First-principles data

[Cu(C$_{3}$H$_{4}$N$_{2}$)$_{3}$]+ in water, trigonal planar, singlet, ligand bound by 3 ring N, protonated at ring N ×3; ligand, in any protonation state: imidazole
functional: B3LYP-D4/C-PCM with no outer waters
Cu–N(ring) distance: 2.001 Å

m-Hf$_{0.5}$Zr$_{0.5}$O$_{2}$ (110) slab in vacuum (P21/c, 8 cation layers), Hf and Zr in alternate planes, with 1 HCl taken up on each face per 38 Å² cell
functional: r²SCAN+rVV10
remark: not checked against measurements; sensitive to the arrangement of H
mean QTAIM charge of the cations in cation plane 1 from the surface with the higher vacuum level: 2.61 e
mean QTAIM charge of the cations in cation plane 2 from the surface with the higher vacuum level: 2.67 e
mean QTAIM charge of the cations in cation plane 3 from the surface with the higher vacuum level: 2.66 e
mean QTAIM charge of the cations in cation plane 4 from the surface with the higher vacuum level: 2.66 e
mean QTAIM charge of the cations in cation plane 5 from the surface with the higher vacuum level: 2.66 e
mean QTAIM charge of the cations in cation plane 6 from the surface with the higher vacuum level: 2.66 e

single chromium adatom at an A-type step, with its square microfacet, on Ru(0001)
functional: transition-state theory on RPBE with PBEsol's prefactor
remark: the same calculation in r2SCAN+rVV10 missed its lab check on barriers; functionals disagree on its spin; the prefactor is assumed, and may be tenfold off
single-path rate of adatom descent at the step via atomic exchange at 25 °C: 120000 s⁻¹
single-path rate of adatom descent at the step via atomic exchange at 100 °C: 4.8e+06 s⁻¹
single-path rate of adatom descent at the step via atomic exchange at 250 °C: 3.1e+08 s⁻¹
single-path rate of adatom descent at the step via atomic exchange at 400 °C: 3.2e+09 s⁻¹

a bilayer of GaSe-type GaInSe2 (Se-Ga-In-Se from the bottom) in AbbA BaaB stacking, sites lettered from the bottom, anions in capitals
functional: optB86b-vdW
remark: not checked against measurements; sensitive to the choice of valence shells
van der Waals gap (distance between facing atomic planes): 3.148 Å

amorphous In-Zn-O with In:Zn = 2:1, O atom (bonded to 3 In and 1 Zn at 1.98 to 2.22 Å), defect-free, quenched sample 4
functional: HSE06 on r²SCAN geometries
remark: such values missed their lab check; a learned potential made the glass
¹⁷O QCC (C_Q): 0.60 MHz

amorphous Ga-Zn-O with Ga:Zn = 1:1, Ga atom (neighbours O at 1.78, 1.84 and 1.90 Å; nearest metal Zn at 2.68 Å; 1.56 Å from the defect) with the most spin in its sphere at an O vacancy (charge +1; the missing O was bonded to 2 Ga and 1 Zn; nearest metals Ga at 1.6 Å, Ga at 2.0 Å, Zn at 2.4 Å, Zn at 3.1 Å and Zn at 3.2 Å)
functional: HSE06 on r²SCAN geometries
remark: not checked against measurements; a learned potential made the glass; this method's Ga and In couplings were 30 to 70% too small in two measured radicals; the isotropic part lacks core polarization; this form is never the stable one in HSE06
a$_{iso}$ for ⁶⁹Ga: 1781 MHz
smallest-magnitude principal value of the ⁶⁹Ga hyperfine tensor: 1700 MHz
⁶⁹Ga HFC tensor principal value of intermediate magnitude: 1702 MHz
largest-magnitude ⁶⁹Ga A-tensor principal component: 1942 MHz

diamond-cubic Ge (space group #227), As$_{Ge}$–Al$_{Ge}$ complex, at the measured lattice, charge 0, C3v symmetry, local vibrational mode: the highest of 2, 2-fold degenerate
functional: DFT-r2SCAN
vibrational frequency in the harmonic approximation: 381 cm^-1
ω$_{harm}$ (64-site cell, 1 k-point): 386 cm^-1

α-cristobalite SiO2(101) with 4.9 F per nm², ligand transfer F* + Sn(CH3)4 → CH3* + SnF(CH3)3, which hands CH3 to a top Si atom (originally bonded to 3 O and 1 F), 1.63 nm² cell
functional: rev-vdW-DF2//r²SCAN+rVV10
remark: not checked against measurements
energy of adsorption before the reaction step (negative if bound): -0.33 eV
overall reaction energy, separated reactants to separated products: 0.17 eV
energy of the adsorbed product state with respect to the separated reactants: -0.27 eV
reaction energy of the product desorption step: 0.44 eV

monoclinic (P21/c) Hf0.75Zr0.25O2 with Ga on 12.5% of the cation sites and compensating vacancies on 3.12% of the O sites, stress-free, one quasi-random Hf21Zr7Ga4O62 cell
functional: HSE06 on r²SCAN+rVV10 geometries
remark: not checked against measurements
E$_{HOMO}$ − E$_{HOMO}$(polar Pca2_1 phase), anion-aligned: 0.10 eV
lowest unoccupied level relative to that of the polar Pca21 phase, aligned at the anions: -0.12 eV

zinc-blende ZnSe (space group #216), V$_{Se}$–Li$_{Zn}$ complex, charge -1
functional: DFT-r2SCAN
remark: such values missed their lab check, which had only other elements
initial-state Zn 2p core-level binding-energy shift relative to the perfect crystal, averaged over 3 atoms 2.6 Å from the defect center: -0.10 eV
initial-state Se 3d core-level binding-energy shift relative to the perfect crystal, averaged over 3 atoms 3.1 Å from the defect center: -0.78 eV
initial-state Se 3d core-level binding-energy shift relative to the perfect crystal, averaged over 6 atoms 4.0 Å from the defect center: -0.32 eV
initial-state Zn 2p core-level binding-energy shift relative to the perfect crystal, averaged over 5 atoms 4.2 Å from the defect center: -0.40 eV
initial-state Se 3d core-level binding-energy shift relative to the perfect crystal, averaged over 3 atoms 5.0 Å from the defect center: -0.29 eV

Cu(111) (clean), band of the bend of CH bonded to two C (mixed with the bend of CH bonded to two C and Ru; bend of CH bonded to two C and Cu; one mode per cell) at the reacting site after the step RuCp2 → Ru(C5H5)* + C5H5*, 0.9 nm² cell
functional: r²SCAN+rVV10
remark: such values missed their lab check in r2SCAN+rVV10; the product may have lower forms
vibrational frequency in the harmonic approximation: 867 cm^-1

transition state of the gas-phase protolysis MgCp2 + HCl → MgCpCl + CpH, singlet path
functional: ωB97X-D3(BJ)
breaking magnesium–carbon bond distance: 2.30 Å
order of the breaking magnesium-carbon bond from Mayer analysis: 1.09
breaking hydrogen–chlorine bond distance: 1.32 Å
order of the breaking hydrogen-chlorine bond from Mayer analysis: 0.82
Mg-Cl distance (forming bond): 2.70 Å
MBO(Mg···Cl) for the bond being formed: 0.28